{"compound": "Sr5CaAg4In2", "space_group": "C2/m", "method": "r2SCAN", "DOS within ~0.4 eV of E_F [states/eV per atom]": 0.581}
{"compound": "AuSn", "space_group": "I4/mmm", "method": "OFR2", "DOS within ~0.4 eV of E_F [states/eV per atom]": 0.449}
{"compound": "ZrPdAg", "space_group": "I4mm", "method": "HSE06", "DOS within ~0.4 eV of E_F [states/eV per atom]": 0.329}
{"compound": "WTiSe3Te", "space_group": "P3m1", "method": "r2SCAN-L", "DOS within ~0.4 eV of E_F [states/eV per atom]": 0.403}
{"compound": "Ti2V2Mn", "space_group": "I4/mmm", "method": "HSE06", "DOS within ~0.4 eV of E_F [states/eV per atom]": 0.522}
{"compound": "VTa4TiC6", "space_group": "P-3m1", "method": "PBEsol", "DOS within ~0.4 eV of E_F [states/eV per atom]": 0.350, "modulus of rigidity (Hill average) [GPa]": 220.9, "Young's modulus (Voigt–Reuss–Hill average) [GPa]": 539.6, "elastic tensor component C11 [GPa]": 607.8, "elastic tensor component C12 [GPa]": 162.5, "elastic tensor component C13 [GPa]": 201.5}
{"compound": "InAlSe2", "space_group": "I4/mcm", "method": "PBEsol", "DOS within ~0.4 eV of E_F [states/eV per atom]": 0.119, "modulus of rigidity (Hill average) [GPa]": 23.79, "Young's modulus (Voigt–Reuss–Hill average) [GPa]": 58.12, "elastic tensor component C11 [GPa]": 64.35, "elastic tensor component C12 [GPa]": 23.18, "elastic tensor component C13 [GPa]": 11.93}
{"compound": "CoNi3Si8", "space_group": "Pm-3m", "system": "under uniaxial strain of -2.25% in the [110] direction, other dimensions fixed", "method": "HSE06", "DOS within ~0.4 eV of E_F [states/eV per atom]": 0.101}
{"compound": "CsTaF3", "space_group": "Pm-3m", "system": "lattice parameters set to CsVF3 values", "method": "PBEsol", "remark": "doubtful: a missing or small moment may come from starting with too little spin, or none", "DOS within ~0.4 eV of E_F [states/eV per atom]": 0.804}
{"compound": "BaCaAg2Sn2", "space_group": "C2", "method": "HSE06", "DOS within ~0.4 eV of E_F [states/eV per atom]": 0.238, "highest phonon frequency at q = 0 for the cell used in the calculation [cm⁻¹]": 163.5}
{"compound": "ZrMoS2SeTe", "space_group": "P1", "method": "rVV10", "remark": "doubtful: it relaxed to a cell whose proportions differ from the given one's by over 8%", "DOS within ~0.4 eV of E_F [states/eV per atom]": 0.630, "energy relative to the composition-weighted average of Mo2S2SeTe and Zr2S2SeTe in their Cm forms [meV per atom]": 64.77}
{"compound": "Ce2CuO4", "space_group": "Cmce", "method": "PBEsol", "DOS within ~0.4 eV of E_F [states/eV per atom]": 1.774, "spin polarization near the Fermi level [%]": 71.90, "maximum local spin moment [μ_B]": 0.636}
{"compound": "HfTi5Mo2Ga4", "space_group": "C2/m", "method": "r2SCAN+SOC", "DOS within ~0.4 eV of E_F [states/eV per atom]": 0.523}
{"compound": "tetragonal MnN", "system": "+3% uniaxial deformation along [110]", "method": "AM05", "DOS within ~0.4 eV of E_F [states/eV per atom]": 0.443, "maximum local spin moment [μ_B]": 3.176, "expt.": "unstrained MnN (θ, tetragonally distorted rocksalt, I4/mmm): ordered moment 3.3 μB (for Mn, 298 K, neutron powder diffraction)"}
{"compound": "CuGeAs2", "space_group": "I-42d", "method": "PBEsol", "DOS within ~0.4 eV of E_F [states/eV per atom]": 0.428}
{"compound": "AlTe", "space_group": "C2/m", "method": "r2SCAN+rVV10", "DOS within ~0.4 eV of E_F [states/eV per atom]": 0.403}
{"compound": "Mg3Hf3NiPd5", "space_group": "Cmm2", "system": "under 4 GPa pressure", "method": "HSE12s", "DOS within ~0.4 eV of E_F [states/eV per atom]": 0.446}
{"compound": "Ti4Co7Ni", "space_group": "P2/m", "method": "HSE03", "DOS within ~0.4 eV of E_F [states/eV per atom]": 0.972}
{"compound": "CrMo2Co6Zn3", "space_group": "Cmmm", "method": "vdW-DF", "DOS within ~0.4 eV of E_F [states/eV per atom]": 0.923}
{"compound": "Au10ZnAg", "space_group": "C2/m", "method": "HSE03", "DOS within ~0.4 eV of E_F [states/eV per atom]": 0.245}
{"compound": "Ba2Eu2InGa3Al4", "space_group": "I4mm", "method": "r2SCAN", "DOS within ~0.4 eV of E_F [states/eV per atom]": 0.883, "spin polarization near the Fermi level [%]": 75.25, "modulus of rigidity (Hill average) [GPa]": 23.67, "Young's modulus (Voigt–Reuss–Hill average) [GPa]": 57.35, "elastic tensor component C11 [GPa]": 84.75, "elastic tensor component C12 [GPa]": 3.14}
{"compound": "SrCuSb", "space_group": "P63/mmc", "method": "r2SCAN+SOC", "DOS within ~0.4 eV of E_F [states/eV per atom]": 0.208}
{"compound": "Hf4AsPTe4", "space_group": "C2/m", "method": "BEEF-vdW", "DOS within ~0.4 eV of E_F [states/eV per atom]": 0.341, "energy relative to the composition-weighted average of Hf2PTe2 and Hf2AsTe2 in their R-3m forms [meV per atom]": 0.849}
{"compound": "TiNb2N3", "space_group": "P63/mmc", "method": "PBEsol", "DOS within ~0.4 eV of E_F [states/eV per atom]": 0.356, "modulus of rigidity (Hill average) [GPa]": 186.0, "Young's modulus (Voigt–Reuss–Hill average) [GPa]": 468.3, "elastic tensor component C11 [GPa]": 598.8, "elastic tensor component C12 [GPa]": 201.1, "elastic tensor component C13 [GPa]": 161.6}